DFT results

We ran r²SCAN on AgCuIn (I4mm) (ε_[001] = -0.5%, uniaxial) and found that its lattice constant a is 3.284 Å, its lattice constant c is 9.365 Å, its density is 9.410 g/cm³, its mean distance to the nearest neighbour is 2.732 Å, its shortest distance from In to its first shell of neighbours is 2.774 Å and its longest distance from In to its first shell of neighbours is 3.284 Å.